1. Mo2Mn2NaO10H3 [C2/m, No. 12]: r2SCAN+U average volume of sodium atoms by Bader partitioning 9.1 Å³, average volume of manganese atoms by Bader partitioning 9.9 Å³, average volume of molybdenum atoms by Bader partitioning 10.8 Å³, average volume of oxygen atoms by Bader partitioning 15.9 Å³, average volume of hydrogen atoms by Bader partitioning 1.5 Å³
2. OsFr2Br6 [Fm-3m, No. 225]: r2SCAN+rVV10 average volume of francium atoms by Bader partitioning 39.8 Å³, average volume of osmium atoms by Bader partitioning 15.5 Å³, average volume of bromine atoms by Bader partitioning 35.2 Å³
3. PdCuZn6 [C2/m]: r²SCAN unscreened free-electron (Drude) plasma energy 7.54 eV, smallest eigenvalue of the unscreened plasma frequency tensor 6.73 eV, position of the lowest plasmon resonance 12.88 eV, negative of the ratio of the real to the imaginary part of the permittivity at 633 nm 0.74, solar absorptance αs (opaque) 27 %, daylight transmission at 10 nm thickness 23 %
4. GaMnTl2Se4 [I-4, No. 82]: r2SCAN+rVV10 shifted to the HSE06 gap calculated optical absorption onset relative to Eg 0.15 eV, energy at which direct absorption first reaches 10 per micrometre 0.87 eV, α at 589 nm (direct transitions only) 12 per μm, theoretical maximum power conversion efficiency of a 0.5 μm thick solar cell from direct absorption 18.9 %
5. Pt5Sc [Cmmm, No. 65]: r²SCAN unscreened free-electron (Drude) plasma energy 4.78 eV, smallest eigenvalue of the unscreened plasma frequency tensor 3.99 eV, negative of the ratio of the real to the imaginary part of the permittivity at 633 nm 0.08, solar absorptance αs (opaque) 35 %, daylight transmission at 10 nm thickness 17 %, width of the energy range where the principal components of Re ε differ in sign 0.00 eV
6. Ti2ZrPb3O9 [Cm, No. 8]: r²SCAN incompressibility 86 GPa
7. ordered Sr0.5Ca1.5CuO3 [Cm, No. 8]: r²SCAN Pugh's ductility index (B/G) 1.79, vl 6.74 km/s, transverse speed of sound 3.82 km/s, average elastic wave velocity vm 4.25 km/s, TD 539 K, lower limit of lattice thermal conductivity 1.5 W m-1 K-1
8. RuWTa14 [Cmmm, No. 65]: r²SCAN heat of formation -0.09 eV atom⁻¹
9. C22H16N2 [P-1, No. 2]: r2SCAN+rVV10 elastic stiffness C45 -3.6 GPa, elastic stiffness C46 10.8 GPa, elastic stiffness C56 -9.2 GPa
10. ordered HfTe1.5S0.5 [C2/m, No. 12]: r2SCAN+rVV10 incompressibility 23 GPa
11. InZn6Ag [Pmm2, No. 25]: r²SCAN average volume of silver atoms by Bader partitioning 18.4 Å³, average volume of zinc atoms by Bader partitioning 14.9 Å³, average volume of indium atoms by Bader partitioning 19.7 Å³
12. BiAu4Sr [F-43m, No. 216]: r²SCAN NN Au–Au separation 2.85 Å, Au–Bi nearest-neighbor distance 3.35 Å, Sr–Au nearest-neighbor distance 3.35 Å